We ran GGA-PBEsol on the band of the antisymmetric deformation of GeH3 bonded to Si (one mode per cell) at the reacting site after the step Ge2H6(g) → GeH3* + GeH3* (at neighbouring atoms of two dimers in one row (bare Si and bare Ge)) on otherwise H-passivated Si(001)-(2×1) surface (cell area 2.4 nm²) (remark: not checked against measurements; the product may have lower forms) and found that its infrared band strength per cell for out-of-plane polarisation is 2.4 km/mol.
When the band of the Si-O stretch of OH bonded to Si (mixed with the motion of the slab's own bonds; the lower in wavenumber of 2 such; one mode per cell) at the reacting site after the step O-H* + Hf(NEtMe)4 → O-Hf(NEtMe)3* + HNEtMe on amorphous SiO$_{2}$ surface model (OH coverage = 4.1 nm⁻²) (cell area 1.5 nm²) is calculated with r2SCAN+rVV10 (remark: not checked against measurements; one small patch, and a learned potential made the glass; the product may have lower forms), the infrared band strength per cell for out-of-plane polarisation is 4.7 km/mol.